PET-OMat-S (machine-learned potential) gives L12 Ni3Pd a formation enthalpy of 0.03 eV per atom.

r2SCAN+D4 gives Cu2InGaO4 (P-6m2) a formation enthalpy of -1.39 eV per atom.

revPBE+D3(BJ) gives Rb2PbSnIBr5 (Pmmm) a formation enthalpy of -1.41 eV per atom.

PBE+U gives HgVF4 (I4_1md) a formation enthalpy of -2.37 eV per atom.

SevenNet-l3i5 (machine-learned potential) predicts that TaNbW5Mo (R3m) has a formation enthalpy of -0.09 eV per atom.

GGA-PBE predicts that Ta3MnRu4C2 (P4/mbm) has a formation enthalpy of -0.16 eV per atom.

MACE-MPA-0 (machine-learned potential) predicts that LiAlS2 (P3m1) has a formation enthalpy of -1.14 eV per atom.

r²SCAN gives AgTiCo6C2 (P4/mmm) (remark: doubtful) a formation enthalpy of 0.05 eV per atom.

GGA-PBE predicts that LiAg3Al4O8 (C2) (remark: doubtful: it includes the strain energy of another functional's geometry) has a formation enthalpy of -2.01 eV per atom.

PBE+D2 gives Sn2Ge2SeTe3 (Pm) (remark: doubtful: it includes the strain energy of another functional's geometry) a formation enthalpy of -0.24 eV per atom.

MACE-MPA-0 (machine-learned potential) gives PtCuAlAs (Pmn21) (remark: doubtful: it relaxed to a cell whose proportions differ from the given one's by over 8%) a formation enthalpy of -0.35 eV per atom.

GGA-PBE predicts that Ga2ScBN4 (Cm) (remark: doubtful: it includes the strain energy of another functional's geometry) has a formation enthalpy of -0.51 eV per atom.